DFT results

freestanding (001)-oriented HfO2 thin film 6 cation layers thick, cut from the ferroelectric orthorhombic Pca2_1 phase, P ∥ c, OH⁻(ads) on the P+ face and H⁺(ads) on the P− face, 1 of each per 26 Å² cell / r2SCAN+rVV10 (remark: not checked against measurements) / γ_surf (mean of both faces, relative to the crystal and free H2O at 0 K): 1.6 J m⁻² / total energy referenced to the bulk monoclinic (P21/c) crystal and isolated H2O molecules at T = 0 K: 471.3 meV per cation / E(parent bulk) − E(monoclinic P21/c bulk): 44.8 meV per cation